compound; space group; theory; net moment [μB per atom]
monoclinic CdInGeSb3; P21; r2SCANh; 0.00
orthorhombic NaBi2; Cmmm; r2SCAN+rVV10; 0.00
tetragonal AcCdGa3; I-4m2; r2SCAN; 0.00
orthorhombic Rh3Zn2Al; Cmmm; r2SCAN; 0.00
LiNi2H4; Cmcm; r2SCAN; 0.00
monoclinic LaSbS3; P21/c; r2SCANh; 0.00
Hf3CuBe2Ge3; P-62m; r2SCAN; 0.00
KAgTa2O6; R32; r2SCAN; 0.00
rhombohedral Tl2Mo4O13; R3; r2SCAN+U; 0.00
tetragonal LaAg6Cd5; I41/a; r2SCAN; 0.00
cubic Rb2Sn5As6; I-43m; r2SCAN+rVV10; 0.00
orthorhombic CaGeTe2; Pmn21; r2SCAN+rVV10; 0.00
LaSb2O; Pmn21; r2SCAN; 0.00
monoclinic BaPbHfTiS6; P21/m; r2SCAN; 0.00
hexagonal GaNbN2; P63/mmc; PBEsol; 0.00
trigonal RbRhTe2; P-3m1; r2SCAN+rVV10; 0.00
orthorhombic BaCu2O4; Fmmm; HSE06+D3; 0.00
rhombohedral Ca2SbI; R3m; rev-vdW-DF2; 0.00
tetragonal ZrGeO4; I41/amd; r2SCAN; 0.00
orthorhombic RaRuO4; Pnma; r2SCAN; 0.00
Cu; -; r2SCAN; 0.00
monoclinic K2TlP7; Cc; r2SCAN+rVV10; 0.00
hexagonal TlScSe2; P63/mmc; r2SCAN+rVV10; 0.00
trigonal TlAg3S2; P-3m1; r2SCAN; 0.00
trigonal LaCuSe2; P3m1; r2SCAN; 0.00
rhombohedral BaPb2; R-3m; r2SCAN; 0.00
monoclinic Ba3Al2ThO8; Pc; r2SCAN; 0.00
TlAgZn2As2Se6; I222; r2SCAN; 0.00
hexagonal ZrF2; P63/mmc; r2SCAN+rVV10; 0.00
tetragonal OsInGa2; P-421m; r2SCAN+rVV10; 0.00
rhombohedral Mg4Ti3TaN8; R-3m; r2SCAN; 0.00
tetragonal LuYAl6; P4/mmm; r2SCAN; 0.00